| Crystal | Case | Theory | Remark | Result |
|---|---|---|---|---|
| amorphous In-Ga-Zn oxide (In:Ga:Zn = 4:1:1) | O atom (bonded to 2 In and 1 Ga; 3.71 Å from the defect) at an O vacancy holding two H (charge +2; as one H on metal and a hydroxyl; the missing O was bonded to 3 In and 1 Zn; nearest metals Zn at 1.9 Å, In at 2.1 Å, In at 2.2 Å, In at 2.4 Å and In at 3.6 Å) | HSE06 on r2SCAN geometries | such values missed their lab check; a learned potential made the glass | NQCC C_Q for ¹⁷O 5.18 MHz |
| melt-quenched amorphous InGaZnO4 (quench rate 270 K/ps) | O atom (bonded to 3 In and 1 Zn at 1.89 to 2.32 Å), quenched sample no. 4, free of defects | LAK on r2SCAN geometries | such values missed their lab check; a learned potential made the glass | NQCC C_Q for ¹⁷O 2.49 MHz |
| amorphous InZnO_x (In/Zn = 1/1) | O atom (bonded to 1 In and 4 Zn; 3.71 Å from the defect) at interstitial H (charge -1; as H on metal; nearest metals Zn at 1.7 Å, Zn at 1.8 Å, In at 2.8 Å, Zn at 2.9 Å and Zn at 3.1 Å) | r²SCAN | such values missed their lab check; a learned potential made the glass; usually not the lowest form at this charge | NQCC C_Q for ¹⁷O 2.97 MHz; quadrupole asymmetry parameter η 0.26 |
| amorphous InGaO_x (In/Ga = 2/1) | O atom (bonded to 2 In and 1 Ga; 2.92 Å from the defect) at an O vacancy (charge 0; the missing O was bonded to 2 In and 1 Ga; nearest metals In at 1.7 Å, In at 1.7 Å, Ga at 2.6 Å, Ga at 3.1 Å and Ga at 3.3 Å) | LAK on r2SCAN geometries | such values missed their lab check; a learned potential made the glass; it may ionize in a larger cell | NQCC C_Q for ¹⁷O 4.88 MHz |
| amorphous In-Ga-Zn oxide (In:Ga:Zn = 1:1:4) | O atom (bonded to 1 In, 1 Ga and 1 Zn; to 1 In, 2 Ga and 1 Zn without the defect; 3.97 Å from the defect) at interstitial H (charge -1; as a hydroxyl; nearest metals Ga at 2.4 Å, Zn at 2.5 Å, Zn at 2.6 Å, Ga at 2.8 Å and Ga at 3.0 Å) | LAK on r2SCAN geometries | such values missed their lab check; a learned potential made the glass; it may ionize in a larger cell; metals trap two of the electrons, and in HSE06 such forms are almost never as stable as charge +1 | NQCC C_Q for ¹⁷O 3.54 MHz |
| In-Ga-Zn oxide (amorphous, 10:1:1 metal atomic ratio) | O atom (bonded to 4 In; 3.56 Å from the defect) at an O vacancy holding one H (charge -1; as H on metal; the missing O was bonded to 4 In; nearest metals In at 2.2 Å, In at 2.4 Å, In at 2.5 Å, In at 2.6 Å and In at 2.6 Å) | HSE06 on r2SCAN geometries | such values missed their lab check; a learned potential made the glass; it may ionize in a larger cell; metals trap two of the electrons, and in HSE06 such forms are almost never as stable as charge +1 | NQCC C_Q for ¹⁷O -1.82 MHz |
| In-Ga-Zn oxide (amorphous, 1:3:6 metal atomic ratio) | O atom (bonded to 1 Ga and 3 Zn at 1.85 to 2.13 Å), quenched sample no. 4, free of defects | LAK on r2SCAN geometries | such values missed their lab check; a learned potential made the glass | NQCC C_Q for ¹⁷O 1.72 MHz |
| amorphous In-Ga-Zn oxide (In:Ga:Zn = 2:1:3) | O atom (bonded to 2 In and 2 Zn at 2.04 to 2.15 Å), defect-free, quenched sample 2 | r²SCAN | such values missed their lab check; a learned potential made the glass | NQCC C_Q for ¹⁷O -2.79 MHz; quadrupole asymmetry parameter η 0.33 |
| amorphous In-Ga oxide (In:Ga = 1:1) | O atom (bonded to 4 In; 3.78 Å from the defect) at interstitial H (charge -1; as a hydroxyl; nearest metals Ga at 2.3 Å, In at 2.5 Å, In at 2.8 Å, In at 3.1 Å and In at 3.4 Å) | r²SCAN | such values missed their lab check; a learned potential made the glass; metals trap two of the electrons, and in HSE06 such forms are almost never as stable as charge +1; includes a lasting rearrangement of the glass | NQCC C_Q for ¹⁷O -2.21 MHz; quadrupole asymmetry parameter η 0.69 |
| amorphous In2O3 | O atom (bonded to 4 In; 3.48 Å from the defect) at interstitial H (charge +1; as a hydroxyl; nearest metals In at 2.5 Å, In at 2.6 Å, In at 2.7 Å, In at 2.7 Å and In at 2.7 Å) | LAK on r2SCAN geometries | such values missed their lab check; a learned potential made the glass | NQCC C_Q for ¹⁷O -2.25 MHz |
| amorphous In-Ga-Zn oxide (In:Ga:Zn = 2:1:1) | O atom (bonded to 2 In, 1 Ga and 1 Zn; 3.46 Å from the defect) at an O vacancy (charge +2; the missing O was bonded to 1 In, 1 Ga and 1 Zn; nearest metals Ga at 2.1 Å, Zn at 2.1 Å, In at 2.3 Å, In at 3.7 Å and In at 3.8 Å) | LAK on r2SCAN geometries | such values missed their lab check; a learned potential made the glass | NQCC C_Q for ¹⁷O 1.41 MHz |
| In-Ga-Zn oxide (amorphous, 4:2:3 metal atomic ratio) | O atom (bonded to 1 In and 3 Zn; 3.82 Å from the defect) at an O vacancy holding two H (charge +2; as one H on metal and a hydroxyl; the missing O was bonded to 1 In, 1 Ga and 2 Zn; nearest metals Ga at 1.8 Å, Zn at 2.1 Å, In at 2.5 Å, Zn at 2.9 Å and Zn at 3.5 Å) | HSE06 on r2SCAN geometries | such values missed their lab check; a learned potential made the glass | NQCC C_Q for ¹⁷O -1.36 MHz |
| In-Ga-Zn oxide (amorphous, 1:4:1 metal atomic ratio) | O atom (bonded to 3 Ga; to 1 In and 3 Ga without the defect; 3.04 Å from the defect) at interstitial H (charge +1; as a hydroxyl; nearest metals Ga at 2.4 Å, Ga at 2.6 Å, In at 2.6 Å, Ga at 2.8 Å and Ga at 2.9 Å) | LAK on r2SCAN geometries | such values missed their lab check; a learned potential made the glass; includes a lasting rearrangement of the glass | NQCC C_Q for ¹⁷O 5.67 MHz |
| In-Ga-Zn oxide (amorphous, 1:3:2 metal atomic ratio) | O atom (bonded to 1 In, 2 Ga and 1 Zn at 1.89 to 2.28 Å), quenched sample no. 4, free of defects | LAK on r2SCAN geometries | such values missed their lab check; a learned potential made the glass | NQCC C_Q for ¹⁷O -2.89 MHz |
| In-Ga-Zn oxide (amorphous, 3:2:1 metal atomic ratio) | O atom (bonded to 1 In, 1 Ga and 1 Zn at 1.79 to 2.05 Å), quenched sample no. 2, free of defects | r2SCAN with semicore states | such values missed their lab check; a learned potential made the glass | NQCC C_Q for ¹⁷O 5.33 MHz |
| amorphous In-Ga-Zn oxide (In:Ga:Zn = 3:1:2) | O atom (of a hydroxyl; neighbours Zn at 2.01 Å (which has 6 O), In at 2.18 Å (5 O), In at 2.36 Å (6 O); H at 0.967 Å; 0.97 Å from the defect) at interstitial H (charge +1; as a hydroxyl; nearest metals Zn at 2.4 Å, In at 2.5 Å, Ga at 2.6 Å, Ga at 2.9 Å and In at 2.9 Å) | LAK on r2SCAN geometries | such values missed their lab check; a learned potential made the glass; includes a lasting rearrangement of the glass | NQCC C_Q for ¹⁷O -6.68 MHz; quadrupole asymmetry parameter η 0.60 |